DFT results

Formula  Space group  System  Theory  Remark  Result
Sr2ScRuO6  R-3  neutral oxygen interstitial (O(i)), 30-atom cell  hybrid DFT (HSE06)  not the ground state  computed largest energy gap near the Fermi level 1.960 eV; computed HOMO-LUMO gap 1.960 eV; net spin magnetisation per cell 9 μB; maximum site-projected spin moment 1.826 μB
Sc4CoRu3C8  I-42m  -  hybrid DFT (HSE06)  -  electronic density of states near the Fermi level (within about 0.4 eV) 0.331 states/eV per atom; mixing energy relative to ScRuC2 and ScCoC2 in the P4/nmm structure 1.521 meV atom⁻¹
Ru2AuAl3  P4/mmm  -  DFT (r2SCAN)  -  lattice parameter a 3.075 Å; c lattice constant 8.898 Å; mass per unit volume 9.476 g/cm³; mean nearest-neighbour (NN) spacing 2.577 Å; minimum atomic pair distance r_min 2.519 Å
Hf5TaC2  P3m1  -  r2SCAN-L  -  electronic density of states near the Fermi level (within about 0.4 eV) 0.746 states/eV per atom